First-principles data

r2SCAN predicts that an In atom (neighbours O at 2.10, 2.13, 2.17, 2.21, 2.24 and 2.53 Å; nearest metal Ga at 3.02 Å; 5.0 Å from the defect) at an O vacancy with one H 3.4 Å away (charge 0; as H on metal; the missing O was bonded to 2 In and 2 Ga; the metals nearest to the vacant site are Ga at 1.9 Å, In at 2.0 Å, Zn at 2.2 Å, Ga at 2.9 Å and Zn at 3.7 Å) in amorphous 3:2:1 indium-gallium-zinc oxide (remark: not checked against measurements; a learned potential made the glass; this method's Ga and In couplings were 30 to 70% too small in two measured radicals; the isotropic part lacks core polarization; this form is never the stable one in HSE06) has an isotropic ¹¹⁵In hyperfine coupling of 93.9 MHz, a principal ¹¹⁵In hyperfine value (smallest in size) of 92.3 MHz, a principal ¹¹⁵In hyperfine value (middle in size) of 92.5 MHz and a principal ¹¹⁵In hyperfine value (largest in size) of 96.9 MHz.

r2SCAN predicts that an In atom (neighbours O at 2.11, 2.12, 2.15 and 2.16 Å; nearest metal Zn at 3.27 Å; 2.12 Å from the defect) with the most spin in its sphere at an O vacancy holding one H (charge 0; as H on metal; the missing O was bonded to 3 In; nearest metals In at 2.0 Å, In at 2.1 Å, In at 2.1 Å, Ga at 3.5 Å and In at 3.8 Å) in amorphous 3:1:1 indium-gallium-zinc oxide (remark: not checked against measurements; a learned potential made the glass; it may ionize in a larger cell; this method's Ga and In couplings were 30 to 70% too small in two measured radicals; the isotropic part lacks core polarization; this form is never the stable one in HSE06) has an isotropic ¹¹⁵In hyperfine coupling of 4535 MHz, a principal ¹¹⁵In hyperfine value (smallest in size) of 4467 MHz, a principal ¹¹⁵In hyperfine value (middle in size) of 4472 MHz and a principal ¹¹⁵In hyperfine value (largest in size) of 4665 MHz.

LAK on r2SCAN geometries gives an In atom (neighbours O at 2.09, 2.12, 2.18 and 2.24 Å; H at 2.09 Å; nearest metal Zn at 3.11 Å; 2.09 Å from the defect) at an O vacancy with one H 2.0 Å away (charge 0; as H on metal; the missing O was bonded to 2 In and 2 Zn; the metals nearest to the vacant site are In at 2.1 Å, In at 2.2 Å, Zn at 2.2 Å, Zn at 2.4 Å and Zn at 3.4 Å) in amorphous 2:1:1 indium-gallium-zinc oxide (remark: not checked against measurements; a learned potential made the glass; it may ionize in a larger cell; the isotropic part lacks core polarization; this form is never the stable one in HSE06) an isotropic ¹¹⁵In hyperfine coupling of 565 MHz, a principal ¹¹⁵In hyperfine value (smallest in size) of 530 MHz, a principal ¹¹⁵In hyperfine value (middle in size) of 535 MHz and a principal ¹¹⁵In hyperfine value (largest in size) of 629 MHz.

r2SCAN predicts that an In atom (neighbours O at 2.07, 2.08, 2.14, 2.15 and 2.22 Å; nearest metal Zn at 2.98 Å; 6.47 Å from the defect) at an O vacancy holding one H (charge 0; as H on metal; the missing O was bonded to 2 Ga and 1 Zn; nearest metals Ga at 1.7 Å, Zn at 2.0 Å, Ga at 2.3 Å, Zn at 3.0 Å and Zn at 3.4 Å) in amorphous InGaZnO4 of low density (5.24 g/cm³) (remark: not checked against measurements; a learned potential made the glass; it may ionize in a larger cell; this method's Ga and In couplings were 30 to 70% too small in two measured radicals; the isotropic part lacks core polarization; this form is never the stable one in HSE06) has an isotropic ¹¹⁵In hyperfine coupling of 85.8 MHz, a principal ¹¹⁵In hyperfine value (smallest in size) of 84.0 MHz, a principal ¹¹⁵In hyperfine value (middle in size) of 84.5 MHz and a principal ¹¹⁵In hyperfine value (largest in size) of 89.0 MHz.

LAK on r2SCAN geometries gives an In atom (neighbours O at 2.10, 2.12, 2.23, 2.24 and 2.26 Å; nearest metal Ga at 3.11 Å; 1.98 Å from the defect) at an O vacancy with one H 3.6 Å away (charge 0; as H on metal; the missing O was bonded to 1 In, 1 Ga and 2 Zn; the metals nearest to the vacant site are In at 2.0 Å, In at 2.0 Å, Zn at 2.1 Å, Ga at 2.6 Å and Zn at 3.3 Å) in amorphous 1:1:2 indium-gallium-zinc oxide (remark: not checked against measurements; a learned potential made the glass; it may ionize in a larger cell; the isotropic part lacks core polarization; this form is never the stable one in HSE06) an isotropic ¹¹⁵In hyperfine coupling of 1343 MHz, a principal ¹¹⁵In hyperfine value (smallest in size) of 1297 MHz, a principal ¹¹⁵In hyperfine value (middle in size) of 1305 MHz and a principal ¹¹⁵In hyperfine value (largest in size) of 1426 MHz.

LAK on r2SCAN geometries predicts that an In atom (neighbours O at 2.05, 2.20 and 2.20 Å; nearest metal Zn at 2.90 Å; 2.78 Å from the defect) with the most spin in its sphere at an O vacancy holding one H (charge 0; as H on metal; the missing O was bonded to 3 In and 1 Ga; nearest metals Ga at 1.8 Å, In at 2.3 Å, In at 2.5 Å, In at 2.8 Å and In at 3.5 Å) in amorphous 10:1:1 indium-gallium-zinc oxide (remark: not checked against measurements; a learned potential made the glass; it may ionize in a larger cell; the isotropic part lacks core polarization; this form is never the stable one in HSE06) has an isotropic ¹¹⁵In hyperfine coupling of 7065 MHz, a principal ¹¹⁵In hyperfine value (smallest in size) of 6966 MHz, a principal ¹¹⁵In hyperfine value (middle in size) of 6968 MHz and a principal ¹¹⁵In hyperfine value (largest in size) of 7263 MHz.

LAK on r2SCAN geometries predicts that an In atom (neighbours O at 2.04, 2.13, 2.15 and 2.21 Å; nearest metal In at 3.14 Å; 3.73 Å from the defect) with the most spin in its sphere at an O vacancy holding one H (charge 0; as H on metal; the missing O was bonded to 4 In; nearest metals In at 2.0 Å, In at 2.3 Å, In at 2.4 Å, Ga at 3.4 Å and Ga at 3.6 Å) in amorphous oxide of In and Ga in the atomic ratio 1:2 (remark: not checked against measurements; a learned potential made the glass; it may ionize in a larger cell; the isotropic part lacks core polarization; this form is never the stable one in HSE06) has an isotropic ¹¹⁵In hyperfine coupling of 3201 MHz, a principal ¹¹⁵In hyperfine value (smallest in size) of 3182 MHz, a principal ¹¹⁵In hyperfine value (middle in size) of 3186 MHz and a principal ¹¹⁵In hyperfine value (largest in size) of 3236 MHz.

LAK on r2SCAN geometries gives an In atom (neighbours O at 2.08, 2.12, 2.13, 2.15 and 2.17 Å; nearest metal Zn at 3.02 Å; 4.37 Å from the defect) at an O vacancy with one H 2.4 Å away (charge 0; as H on metal; the missing O was bonded to 2 In and 2 Zn; the metals nearest to the vacant site are In at 1.8 Å, In at 2.0 Å, In at 2.5 Å, Zn at 2.5 Å and Zn at 2.8 Å) in amorphous In-Ga-Zn oxide (In:Ga:Zn = 5:1:6) (remark: not checked against measurements; a learned potential made the glass; it may ionize in a larger cell; the isotropic part lacks core polarization; this form is never the stable one in HSE06) an isotropic ¹¹⁵In hyperfine coupling of 48.3 MHz, a principal ¹¹⁵In hyperfine value (smallest in size) of 45.1 MHz, a principal ¹¹⁵In hyperfine value (middle in size) of 45.3 MHz and a principal ¹¹⁵In hyperfine value (largest in size) of 54.5 MHz.